- Rh2AlGe2 (P-3m1): r²SCAN density 8.07 g/cm³, energy above competing phases 133 meV/atom, cohesive energy 4.99 eV/atom, states at Fermi level 0.20 per eV per atom
- Hf10Ti20N39F (Amm2), no spin: r²SCAN density 7.62 g/cm³, cohesive energy 6.74 eV/atom, states at Fermi level 0.072 per eV per atom
- Zr3Zn5 (P4/mmm): r2SCAN+rVV10 density 7.33 g/cm³, energy above competing phases 135 meV/atom, cohesive energy 3.53 eV/atom, states at Fermi level 0.65 per eV per atom
- Ba15ZnO4F24 (Cm): r²SCAN density 4.75 g/cm³, energy above competing phases 97 meV/atom, cohesive energy 5.25 eV/atom
- Y2Co2In (Cmmm): r²SCAN density 6.48 g/cm³, energy above competing phases 13 meV/atom, cohesive energy 4.36 eV/atom, states at Fermi level 0.51 per eV per atom
- L21 ScPd2Ga: r²SCAN density 8.55 g/cm³, energy above competing phases -12 meV/atom, cohesive energy 4.65 eV/atom, states at Fermi level 0.47 per eV per atom
- KGeP (P63mc): r2SCAN+rVV10 density 3.20 g/cm³, energy above competing phases 21 meV/atom, cohesive energy 3.24 eV/atom
- tetradymite-type Bi2Te2Se: rev-vdW-DF2 density 7.59 g/cm³, energy above competing phases -10 meV/atom; vs lab value: density 8.08 g/cm³ (kawazulite, calculated from X-ray cell)